DFT results

Formula	Space group	Case	Functional	Remark	Result
orthorhombic Nb-V-Mo-Mn compound Nb5VMoMn	Amm2, orthorhombic	-	SevenNet-0 (machine-learned potential)	-	volume 16.4 Å³/atom
Cu2In	Fd-3m	Cd substituting for In, 1 in 8	vdW-DF2	doubtful	density of states within about 0.4 eV of the Fermi level 0.336 states/eV per atom
hexagonal La-Rh-Ag-In compound La3RhAg2In3	P-62m, hexagonal	(10-10) surface plane, 13.0 Å film	PET-OMAD-S (machine-learned potential)	-	surface energy 0.81 J/m2
orthorhombic Ni-Pt-Ag-Cu compound Ni2PtAgCu4	Pmm2, orthorhombic	-	r²SCAN	-	formation energy 0.04 eV/atom
orthorhombic Y-Ni-Cu compound YNiCu	Pmma, orthorhombic	(110) surface plane, 9.4 Å film	HSE06	-	work function 3.15 eV
monoclinic MgSiPAs	Cc, monoclinic	(010) surface plane, 12.4 Å film	PBEsol	-	electron affinity 4.33 eV
Na4BrI3	Pm-3m	-	r²SCAN	-	lattice constant a 6.340 Å
Sr2CuSi2O7	P-421m	N substituting for O (site 1 of 3), 7.14% N	LDA+U	-	net spin moment of the cell 3 μB; largest spin moment on one atom 0.704 μB